Simulation summary

Crystal  Space group  Theory  Result
Li3In2  R-3m, rhombohedral  DFT (r2SCAN)  average Bader volume per Li atom 4.1 Å³; average Bader volume per In atom 41.3 Å³
AgRh2S4  Fd-3m, cubic  DFT (r2SCAN)  ωp 1.86 eV; root-mean-square Fermi velocity 1.64 ×10⁵ m/s; interconnect figure of merit ρλ 25.3 ×10⁻¹⁶ Ω m²